optB88-vdW//rev-vdW-DF2 predicts that the elementary step SiH<sub>3</sub>F* + * → SiH<sub>2</sub>F* + H* on Mo(321) (remark: not checked against measurements) has a reaction energy with each species adsorbed separately of -1.03 eV.

ωB97M-V//r2SCAN+rVV10 gives dichlorobis(cyclopentadienyl)hafnium adsorbed on a full inhibitor layer of acetic acid (bound by AcOH + OH* → C2H3O2* + H2O; 3.4 per nm²), less one molecule per cell, on amorphous SiO<sub>2</sub> film surface with an areal OH density of 4.1/nm² (lateral cell area: 1.45 nm²) (remark: not checked against measurements; one patch of a glass that a learned potential made; the slab has a lower form) a molecular adsorption energy (negative if bound) of -1.07 eV.

LDA predicts that In-substituted wurtzite Ga<sub>0.75</sub>Sc<sub>0.25</sub>N (8.33% cation-site substitution) (zero stress, one Ga<sub>32</sub>Sc<sub>12</sub>In<sub>4</sub>N<sub>48</sub> SQS supercell, best unconstrained minimum-energy path found for switching 48 f.u.) (remark: not checked against measurements) has an activation barrier for ferroelectric switching of 89.8 meV per formula unit.

r2SCAN predicts that an O atom (bonded to 1 In, 1 Ga and 1 Zn at 1.82 to 2.07 Å) in amorphous In-Ga-Zn-O (In:Ga:Zn = 3:2:1) (quenched sample no. 2, free of defects) (remark: such values missed their lab check; a learned potential made the glass) has a C_Q (e²qQ/h) of ¹⁷O of 3.74 MHz and a quadrupolar asymmetry of 0.68.